Calculations on CCaN$_{2}$ [I$\bar{4}$2d] with HSE06@PBE yield a computed minimum vertical band gap of 4.799 eV.

With DD-r²SCANH, we obtain for C$_{12}$H$_{4}$N$_{4}$S$_{3}$ [Pna2$_{1}$] (at a pressure of 4.5 GPa) a computed minimum vertical band gap of 2.101 eV.

With evGW@r²SCAN, we obtain for BeCdSeTe [P3m1] a computed minimum vertical band gap of 2.753 eV.

Calculations on C$_{8}$H$_{10}$N$_{2}$O$_{6}$ [P1] (at a pressure of 1.5 GPa) with r²SCAN+D3(BJ) yield a computed minimum vertical band gap of 3.179 eV.